First-principles data

Formula; Space group; Method; Result
Bi2MgPdO6; P21/c; r²SCAN; "one-dimensional r.m.s. amplitude of vibration of bismuth atoms at 298 K 0.076 Å; one-dimensional r.m.s. amplitude of vibration of magnesium atoms at 298 K 0.076 Å; one-dimensional r.m.s. amplitude of vibration of palladium atoms at 298 K 0.056 Å; one-dimensional r.m.s. amplitude of vibration of oxygen atoms at 298 K 0.083 Å"
Sr2SeS; R-3m; r2SCAN+rVV10; "one-dimensional r.m.s. amplitude of vibration of strontium atoms at 298 K 0.093 Å; one-dimensional r.m.s. amplitude of vibration of selenium atoms at 298 K 0.093 Å; one-dimensional r.m.s. amplitude of vibration of sulfur atoms at 298 K 0.094 Å"
trigonal Ti₆CN; P3̄1c; r²SCAN; "one-dimensional r.m.s. amplitude of vibration of titanium atoms at 298 K 0.073 Å; one-dimensional r.m.s. amplitude of vibration of carbon atoms at 298 K 0.076 Å; one-dimensional r.m.s. amplitude of vibration of nitrogen atoms at 298 K 0.073 Å"
Hg2GeSiAs4; I-4; r2SCAN+rVV10; "one-dimensional r.m.s. amplitude of vibration of mercury atoms at 298 K 0.164 Å; one-dimensional r.m.s. amplitude of vibration of germanium atoms at 298 K 0.099 Å; one-dimensional r.m.s. amplitude of vibration of silicon atoms at 298 K 0.097 Å; one-dimensional r.m.s. amplitude of vibration of arsenic atoms at 298 K 0.112 Å"
WFe2; P63/mmc; r²SCAN; "one-dimensional r.m.s. amplitude of vibration of tungsten atoms at 298 K 0.060 Å; one-dimensional r.m.s. amplitude of vibration of iron atoms at 298 K 0.058 Å"
PbC4NH5S2; P-1; r2SCAN+rVV10; "one-dimensional r.m.s. amplitude of vibration of nitrogen atoms at 298 K 0.170 Å; one-dimensional r.m.s. amplitude of vibration of hydrogen atoms at 298 K 0.213 Å; one-dimensional r.m.s. amplitude of vibration of lead atoms at 298 K 0.146 Å; one-dimensional r.m.s. amplitude of vibration of carbon atoms at 298 K 0.135 Å; one-dimensional r.m.s. amplitude of vibration of sulfur atoms at 298 K 0.140 Å"
feldspar-type SrGa₂Si₂O₈; -; r²SCAN; "one-dimensional r.m.s. amplitude of vibration of strontium atoms at 298 K 0.116 Å; one-dimensional r.m.s. amplitude of vibration of gallium atoms at 298 K 0.084 Å; one-dimensional r.m.s. amplitude of vibration of silicon atoms at 298 K 0.083 Å; one-dimensional r.m.s. amplitude of vibration of oxygen atoms at 298 K 0.114 Å"
orthorhombic strontium germanate (SrGeO₃); P2₁2₁2₁; r²SCAN; "one-dimensional r.m.s. amplitude of vibration of strontium atoms at 298 K 0.100 Å; one-dimensional r.m.s. amplitude of vibration of germanium atoms at 298 K 0.084 Å; one-dimensional r.m.s. amplitude of vibration of oxygen atoms at 298 K 0.108 Å"
monoclinic TlV₅S₈; Cm; r²SCAN; "one-dimensional r.m.s. amplitude of vibration of thallium atoms at 298 K 0.194 Å; one-dimensional r.m.s. amplitude of vibration of vanadium atoms at 298 K 0.082 Å; one-dimensional r.m.s. amplitude of vibration of sulfur atoms at 298 K 0.081 Å"
PrMgPt; P-62m; r²SCAN; "one-dimensional r.m.s. amplitude of vibration of praseodymium atoms at 298 K 0.097 Å; one-dimensional r.m.s. amplitude of vibration of magnesium atoms at 298 K 0.105 Å; one-dimensional r.m.s. amplitude of vibration of platinum atoms at 298 K 0.101 Å"
orthorhombic barium fluoride; Pnma; r²SCAN; "one-dimensional r.m.s. amplitude of vibration of barium atoms at 298 K 0.098 Å; one-dimensional r.m.s. amplitude of vibration of fluorine atoms at 298 K 0.126 Å"
Ba2ReO5; Pnma; r²SCAN; "one-dimensional r.m.s. amplitude of vibration of barium atoms at 298 K 0.092 Å; one-dimensional r.m.s. amplitude of vibration of rhenium atoms at 298 K 0.067 Å; one-dimensional r.m.s. amplitude of vibration of oxygen atoms at 298 K 0.108 Å"